DFT results

Task: estimate the r2SCAN+rVV10 result for BiTeSe4 (space group P2/m).
Answer: V/N 27.7 Å^3/atom